Computed values

1. ScOsGe (scandium osmium germanide) [P-62m, no. 189], DFT-r2SCAN optimised crystal structure: LAK + Boltzmann transport with a constant relaxation time (remark: the same calculation in r2SCAN missed its lab check on Hall coefficients for a constant mean free path; a component's sign depends on the scattering that is assumed; may not be converged; so anisotropic that a polycrystal's value can lie far from the mean; numerically unsure, as it hardly conducts in one direction) weak-field ordinary Hall coefficient at 295 K with the magnetic field along the a axis 10.5 ×10⁻¹⁰ m³/C, low-field ordinary Hall coefficient RH at 295 K for B ∥ c 52.2 ×10⁻¹⁰ m³/C, direction-averaged ordinary low-field Hall coefficient RH at 295 K (negative for electrons) 24.4 ×10⁻¹⁰ m³/C
2. AlCl3 adsorbed on W(110): r2SCAN+rVV10//rev-vdW-DF2 (remark: the same calculation in rev-vdW-DF2 missed its lab check on binding energies; some starts fell apart, so it may be short-lived) harmonic Gibbs free energy of adsorption at 10 Pa and 200 °C -1.49 eV, harmonic Gibbs free energy of adsorption at 10 Pa and 300 °C -1.25 eV, harmonic Gibbs free energy of adsorption at 10 Pa and 400 °C -1.01 eV
3. the aqueous cleavage of the Si-N bond of Si(NH2)F2-N(SiH3)2 (a cluster model of silicon nitride) by HF with H3O⁺, 3 further explicit waters, etchant at 1 mol/L, its parts already together, an alternative to the lowest path found, associative path: PBE0-D3(BJ)/SMD//B3LYP-D4 (remark: this method missed its lab check; ωB97M-V's Si-N barriers are far below those from measured etch rates) effective activation Gibbs energy at 25 °C (maximum rise above the lowest preceding minimum, reactants included) 31.0 kJ mol⁻¹
4. Al substituting for Ni at the Σ9 (221)[1-10] symmetric tilt grain boundary in CsCl-type NiAl, substituting on the most open Ni site, one antisite atom per 0.74 nm²: r²SCAN (remark: not checked against measurements) segregation energy from substitutional solution in the NiAl bulk (negative when the solute is bound) -0.62 eV
5. GaN(10-10) surface with each top-layer Ga capped by one OH and each top-layer N by one H, band of the bend of NH bonded to three Ga (the higher in wavenumber of 2 such; 10 modes per cell), computational cell 1.0 nm² in area: r2SCAN+rVV10 intensity-weighted harmonic frequency ΣI_iω_i/ΣI_i 976 cm⁻¹, harmonic freq. (deuterated, H → D) 751 cm⁻¹
6. gas-phase dissociative ionization e⁻ + PH2(OiPr) → PH(OiPr)⁺ + H + 2 e⁻: r2SCAN-D4//ωB97X-D3(BJ) (remark: not checked against measurements) 0 K thermochemical threshold energy 10.81 eV
7. bare Si(100) slab with p(2×2) dimer buckling, C atom (in CH3; bonded to 3 H, and to Si of the surface) of reacted AlMe2Cl (split into CH3AlCl (on Si) and CH3 (on Si)), coverage = 0.85/nm2: r2SCAN ΔSCF on r2SCAN+rVV10 geometries (remark: not checked against measurements; other products may be lower) C 1s core-electron binding energy shift (ΔCEBE) relative to C attached to 3 H and Al in an isolated (CH3)2AlCl molecule -1.19 eV, initial-state part of the C 1s shift (relative to C bonded to 3 H and Al in gaseous AlMe2Cl) 0.76 eV, final-state (screening) part of the C 1s shift (relative to C bonded to 3 H and Al in gaseous AlMe2Cl) -1.95 eV
8. gaseous SnMe3(CF3), name: trimethyl(trifluoromethyl)tin: ωB97M-V//ωB97X-D3(BJ) C 2p character of the orbital vacated on vertical ionization 39 %, F 2p character of the orbital vacated on vertical ionization 26 %, Sn 5p character of the orbital vacated on vertical ionization 18 %, C 2s character of the orbital vacated on vertical ionization 10 %, H 1s character of the orbital vacated on vertical ionization 4 %, root-mean-square radius of the orbital emptied on vertical ionisation 2.0 Å
9. silicon nitride [P63/m, no. 176], isostructural with β-Si3N4, uniaxial deformation normal to the (0001) plane, Poisson contraction not allowed: r²SCAN (remark: on a k-mesh that may miss the band edges) calculated E_gap (tensile strain = 0%) 4.99 eV, calculated E_gap (tensile strain = 1.2%) 4.73 eV, calculated E_gap (tensile strain = 3%) 4.36 eV, calculated E_gap (tensile strain = 6%) 3.77 eV, calculated E_gap (tensile strain = 9%) 3.26 eV, calculated E_gap (tensile strain = 12%) 2.82 eV
10. RhSi [Pnma], free-standing 0.47 nm diameter [010] nanowire, 4 atoms per repeat, as Rh2Si2: PBEsol on rescaled r2SCAN geometries density of states at the Fermi level 0.730 states/(eV atom)
11. the aqueous cleavage of the Sc-O bond of Sc(OH)2(H2O)-OSc(OH)2(H2O) (a cluster model of Sc2O3) by F⁻, 3 further explicit waters, etchant at 1 mol/L, a path on which the metal first binds the new group: ωB97M-V/C-PCM//B3LYP-D4 (remark: this method missed its lab check; the metal has fewer neighbors than in many solids, so may react far more easily than its film; the metal may hold too few waters; ωB97M-V's barriers on metals are below measured ones; forms with a further bridge, which can be much lower, were left out) effective activation Gibbs energy at 25 °C (maximum rise above the lowest preceding minimum, reactants included) 54.1 kJ mol⁻¹, lg(k/s⁻¹) per bond from Eyring theory at 25 °C and c(etchant) = 1 mol/L 3.3
12. the coincidence interface of Rh(111) with Ta-terminated WC-type TaN(0001), matched at 16:13 surface cells, rotated by 13.9°, TaN strained by 1.5% and 1.5%: r²SCAN (remark: an idealized interface) lowest formation energy of an interfacial Rh vacancy (against bulk Rh) 1.29 eV, lowest formation energy of an interfacial Rh interstitial (against bulk Rh) 5.15 eV
13. gas-phase silylation TS for BBr3 + Si2H6 → BBr2SiH3 + SiH3Br, reaction path with 2S+1 = 1: ωB97X-D3(BJ) length of the developing silicon–bromine bond 2.71 Å, Mayer bond index for the forming Si-Br bond 0.33
14. one Au adatom on freestanding perfect 1H-WSe2 monolayer with the in-plane lattice expanded by 6% biaxially: RPBE on r2SCAN+rVV10 geometries (remark: not checked against measurements) out-of-plane migration barrier through the layer from the landing site 1.97 eV
15. copper dialuminide [I4/mcm, no. 140], chlorine interstitial defect (Cl_{i}), P_Cl2 = 1 bar, solid solution only, compounds not considered: r2SCAN+rVV10 on rescaled r2SCAN geometries (remark: not checked against measurements) log10 of the equilibrium concentration of dissolved Cl in atoms per host atom at 100 °C -20.1, log10 of the equilibrium concentration of dissolved Cl in atoms per host atom at 400 °C -13.3, log10 of the equilibrium concentration of dissolved Cl in atoms per host atom at 800 °C -10.1
16. In-Zn-O in the amorphous phase (In:Zn at. ratio 5:1), O atom (bonded to 3 In and 1 Zn; 2.45 Å from the defect) at an O vacancy (charge +2; the missing O was bonded to 4 In and 1 Zn; nearest metals Zn at 2.2 Å, In at 2.5 Å, In at 2.6 Å, In at 2.7 Å and In at 2.8 Å): HSE06 on r2SCAN geometries (remark: such values missed their lab check; a learned potential made the glass; the sign means little, as η is near 1) ¹⁷O quadrupolar coupling constant C_Q 1.47 MHz
17. bare non-crystalline InGaZnO4, surface In atom (bonded to 4 O, and to Cl of the adsorbate; 1.1 Å below the adsorbate-free surface's top heavy atom) beside intact adsorbed ZnCl2, coverage = 0.86/nm2: PBEsol ΔSCF on r2SCAN+rVV10 geometries (remark: its lab check passed, but had no case like this; one small patch, and a learned potential made the glass) EB(In 3d5/2) − EB(substrate In 3d5/2) 0.18 eV
18. a-SiO2 with a surface OH coverage of 4.1 per nm², reaction O-H* + Ru(EtCp)2 → O-Ru(EtCp)* + EtCpH (Ru(EtCp)2 = bis(ethylcyclopentadienyl)ruthenium) at a full inhibitor layer of CF3COOH (bound by CF3COOH + OH* → C2O2F3* + H2O; 3.4 per nm²), less one molecule per cell,, 1.45 nm² of surface per supercell: optB88-vdW//r2SCAN+rVV10 (remark: not checked against measurements; an unconfirmed saddle; one patch of a glass that a learned potential made; the slab has a lower form) ΔE‡ relative to the separated reactants 1.33 eV, transition-state energy relative to the adsorbed state 2.47 eV
19. SiO2 on Si(001) (model 3), Si atom (bonded to 1 O at 1.64 Å and 3 Si at 2.32 to 2.35 Å; 2.9 Å from the defect's centre; 2.4 Å into the Si from the interface) at a regular Si-Si bond with added F (charge +1; 0.6 Å into the Si from the interface) in a stack: r2SCAN ΔSCF on HSE06 geometries (remark: atoms' shifts narrowly missed their lab check; one small model of the interface; the passivant doesn't stay bonded at the defect; the named bond stays whole, and another breaks; the frozen core made Si's shifts 12% too large in test molecules) Si 2p BE shift vs. the same atom without the defect 0.31 eV
20. a Ga dangling bond (backed by three N) near the interface of SiO2 on the polar faces of Al0.25Ga0.75N, 0.6 Å into the Al0.25Ga0.75N from interface 1, the metal face, (0001), of Al0.25Ga0.75N against SiO2, total charge 0, reaction: Ga• + HCl → Ga-Cl + H: HISS + transition-state theory with a kT/h prefactor (remark: one path at one site in one model; the released atom ends up bonded, not free; an end point may not be fully relaxed; may include a change elsewhere in the stack; more than one step, with one saddle converged; not checked against measurements) log10 k_−1 (k_−1 in s⁻¹, reverse step, ZPE-corrected) at 125 °C 2.0, log10 k_−1 (k_−1 in s⁻¹, reverse step, ZPE-corrected) at 400 °C 6.7
21. aqueous conversion of [Cu(C3H4N2)(OH)] (linear, singlet, ligand bound by 1 ring N, protonated at ring N) to [Cu(C3H3N2)(H2O)2] (T-shaped, singlet, ligand bound by 1 ring N), balanced by liquid water; ligand, in any protonation state: imidazole: LC-ωPBE-D3(BJ)/SMD//B3LYP-D4 with no outer waters (remark: not checked against measurements) ΔG°(25 °C) 43.5 kJ mol⁻¹
22. surface reaction CH3CHCH2_ads → CH3CHCH_ads + H_ads on RhAl(110), Al/Rh termination: rev-vdW-DF2 (remark: this method missed its lab check) barrier height from the adsorbed reactant to the transition state 0.61 eV, apparent activation barrier, referenced to the gas-phase reactant -0.42 eV
23. an adlayer of acac on Mo(111), 1.2 nm² cell, acac: acetylacetonate: optB88-vdW//rev-vdW-DF2 (remark: not checked against measurements) mean formation energy per adsorbate at 0.8 per nm², referenced to CH4(g), H2O(g) and H2(g) 2.24 eV, mean formation energy per adsorbate at 1.7 per nm², referenced to CH4(g), H2O(g) and H2(g) 2.19 eV, mean formation energy per adsorbate at 2.5 per nm², referenced to CH4(g), H2O(g) and H2(g) 2.39 eV, mean formation energy per adsorbate at 3.3 per nm², referenced to CH4(g), H2O(g) and H2(g) 2.67 eV, mean formation energy per adsorbate at 4.2 per nm², referenced to CH4(g), H2O(g) and H2(g) 3.23 eV
24. gas-phase dissociative electron attachment e⁻ + FeMe → Fe + CH3⁻: ωB97M-V//ωB97X-D3(BJ) (remark: not checked against measurements) 0 K thermochemical threshold energy 1.85 eV